Calculated properties

1. clean copper (111) versus OH-terminated amorphous SiO2 (4.1 OH/nm²), initial uptake of pentakis(dimethylamido)tantalum after the inhibitor butanethiol (100 Pa; a full layer wherever it stays), precursor at 10 Pa: transition-state theory on r2SCAN+rVV10 (no better than guessing on published processes) (remark: this method missed its lab check on sticking probabilities; first steps on ideal surfaces, not a film's selectivity; one patch of a glass that a learned potential made; the limits are for a further step that takes 1 s or no time; the slab has a lower form; this approach missed its lab check on selectivity; uptake on Cu(111) is rough) log10 uptake-rate ratio, Cu(111) over SiO2, at 150 °C (lower bound) -48.2, log10 uptake-rate ratio, Cu(111) over SiO2, at 250 °C (lower bound) -42.6, upper end of the range of log10(rate on Cu(111) / rate on SiO2) for uptake at 150 °C -40.6, upper end of the range of log10(rate on Cu(111) / rate on SiO2) for uptake at 250 °C -33.9
2. a single Rh adatom on Rh(111) with Ru in a quarter of its top layer: r2SCAN+rVV10 (remark: this method missed its lab check on metal adatoms; the program warned about an electronic state; the slab's magnetism may be an artefact; the added element's arrangement is assumed) energy of adsorption from the free atom (negative for stable adsorption) -4.484 eV
3. initially clean Cu(111) after adsorption of 18.2 F atoms per nm², reaction HF(g) → F(surface) + 1/2 H2(g), 0.66 nm² cell: RPBE//r2SCAN+rVV10 (remark: r2SCAN+rVV10 missed its lab check; a rebuilt layer, which a real surface needn't reach) coverage-averaged reaction energy, 0 → this coverage 0.47 eV
4. the gas-phase addition WOCl4 + H2O → W(OH)2Cl4: PBE0-D3(BJ)//ωB97X-D3(BJ) (remark: not checked against measurements) activation enthalpy at 298 K relative to the separated reactants on the singlet surface 79.6 kJ/mol
5. a stack of MoS2, WS2 and MoS2 (bottom to top) in AbA BcB CbC stacking, sites lettered from the bottom, anions in capitals, strained to a common lattice: r2SCAN+rVV10 (remark: not checked against measurements) CBM weight on layer 2 from the bottom 0.00 %, CBM weight on layer 3 from the bottom 0.00 %
6. reaction intermediate (MoO2I2 + HCHO → Mo(HCOO)(OH)I2, addition, gas phase), singlet, whose only reacting bonds are the old H-C and the new C-O: PBE0-D3(BJ)//ωB97X-D3(BJ) (remark: not checked against measurements) enthalpy relative to the separated reactants at 298 K -9.0 kJ/mol
7. Ti-alloyed polar Pca2₁ Hf0.5Zr0.5O2 with Ti on 3.12% of cation sites, stress-free, one quasi-random Zr16Hf15TiO64 cell, uniform polarization reversal through the tetragonal structure: PBEsol (remark: not checked against measurements) polarization reversal barrier 54.1 meV per formula unit, ΔE between final and initial polarization states, E_final − E_initial, with dopants kept on their original sites -0.2 meV per formula unit, spontaneous polarization Ps (half the switched charge along c) 54.4 μC/cm²
8. amorphous SiO2 with 2.1 OSiMe3 and 2.1 OH per nm², C atom (in C2H4O2; bonded to 3 H and C) of reacted acetic acid (turned into C3H7O2 (with CH3 from the slab, on Si)), coverage 0.69 per nm²: HSE06 ΔSCF on r2SCAN+rVV10 geometries (remark: not checked against measurements; one small patch, and a learned potential made the glass; the surface is metastable, as it has a lower form; other products may be lower) C 1s CLS vs. the C site with 3 H and one C as bonded neighbors in gas-phase AcOH -1.90 eV
9. α-gallium mononitride, Ta at the Ga position, charge +2, no free-carrier scattering, 1e20 defects/cm³, 300 K, relaxation-time approximation: PBEsol (partly with r2SCAN force constants) + T-matrix and Boltzmann transport (remark: the same calculation in r2SCAN missed its lab check on dopants that give free carriers; the defect's scattering is probably a little low; from a small supercell, whose images affect the defect strongly) frequency at which the cumulative κL reaches 50% of its total 1.9 THz, Λph at 50% cumulative κph 690 nm
10. WSi2 (I4/mmm), free-standing 1.14 nm thick (110) film, 5 atomic layers: r2SCAN (remark: not checked against measurements) excess energy with respect to bulk at 0 K 0.359 eV atom⁻¹, energy relative to bulk, normalised to the nominal surface area (T = 0 K) 2.43 J/m^2
11. zinc-blende Ge0.5Si0.5, W at the Ge position, ordered model, neutral, 2 unpaired electrons, 1e20 defects/cm³: HSE06 (partly with r2SCAN force constants) + T-matrix and Boltzmann transport (remark: the same calculation in r2SCAN missed its lab check; leaves out scattering by the defect's spin or reorientation; from a small supercell, whose images affect the defect strongly; the real, disordered material conducts heat much less well) average phonon-defect scattering rate at 0.5 THz due to force-constant changes only 0.019 ns⁻¹, average phonon-defect scattering rate at 1 THz due to force-constant changes only 0.32 ns⁻¹, average phonon-defect scattering rate at 1.5 THz due to force-constant changes only 1.9 ns⁻¹, average phonon-defect scattering rate at 2 THz due to force-constant changes only 8.4 ns⁻¹, average phonon-defect scattering rate at 3 THz due to force-constant changes only 79 ns⁻¹, average phonon-defect scattering rate at 4 THz due to force-constant changes only 48 ns⁻¹
12. the aqueous cleavage of the Si-Si bond of SiHF-Si on an edge of a ten-atom cage cut from silicon and capped with H, as on a (100) face (a cluster model of silicon) by water, 3 further explicit waters, in pure water, associative path: ωB97M-V/SMD//B3LYP-D4 (remark: this method missed its lab check) electronic energy of the pre-reaction complex with respect to the separated reactants -28.6 kJ/mol, electronic energy ΔE of transition state 1 (2 hydrogen transfers and Si–O bond formation) referenced to the free reactants 15.8 kJ/mol, electronic energy of adduct IM1 with respect to the separated reactants 6.3 kJ/mol, E_elec of the Si–Si cleavage transition state TS2 relative to the sum of the isolated reactant energies 27.7 kJ/mol, electronic energy ΔE of intermediate 2 (after bond scission, with a new group bound to the centre) referenced to the free reactants 20.3 kJ/mol, electronic energy of TS3 (2 H transfers) relative to the separated reactants 37.1 kJ/mol